Calculated properties

Compound & Space group & measured & Theory & Remark & Result \\
\hline
hexagonal Ta2Si & #180 & Ta2Si (I4/mcm): formation enthalpy = -29.3 kcal/mol (298 K) & DFT (r2SCAN) & - & formation enthalpy -0.60 eV atom⁻¹ \\
Si1−xGex (x = 0.75)/Si heterojunction, (001) orientation, at the in-plane lattice constant of Si & - & - & HSE06+SOC & - & conduction band offset of Si with respect to Si0.25Ge0.75 -0.272 eV; valence band offset of Si0.25Ge0.75 with respect to Si 0.786 eV; calculated band gap of Si0.25Ge0.75 0.608 eV; calculated band gap of Si 1.12 eV \\
TiAl(101)/MgF2(101) stack & - & - & r2SCAN+rVV10 & this method failed a lab check: a work of adhesion's change between two substrates & ideal work of separation (W_sep) 0.710 J/m2; Wad (capped at 2γ_metal) 0.712 J/m2; Young's contact angle 131 deg \\
Pd3S(001)/MgB7(011) & - & - & r2SCAN+rVV10 & this method failed a lab check: work of separation & separation work 2.70 J/m2 \\